Within SevenNet-0 (machine-learned potential), hexagonal Ti3Al in No. 194 (under biaxial strain of +2.4% in the (10-10) plane) is found to have an E_strain of 4.991 meV atom⁻¹ and a mean in-plane stress σ_∥ (positive = tensile) of 1.978 GPa. Within r2SCAN, orthorhombic YNi2Zn in No. 51 (applied [100]–[001] shear of +3.6%) is found to have an average nearest-neighbour interatomic distance of 2.505 Å, a minimum first-shell coordination distance d_min of Ni of 2.424 Å and a d_max from Ni to its first coordination shell of 2.953 Å. tetragonal Sc2FeRuCo4C2 in No. 139 was studied in r2SCAN, where its formation energy per atom equals -0.23 eV/atom. Within r2SCAN, RbIF6 in R-3m (remark: doubtful) is found to have a CBM effective mass of 2.50 mₑ.